Simulation summary

* monoclinic Pd-Pt-In compound Pd2Pt6In (C2/m, monoclinic): DFT-r2SCAN n(In 5p) per atom summed over filled states 2.1, EF-referenced center of mass of the occupied In 5p partial DOS -4.68 eV
* trigonal thallium barium cerium bromide (TlBaCeBr6) (P-31c, trigonal): r²SCAN+U ΔE_hull 62 meV per atom, ρ 4.23 g/cm³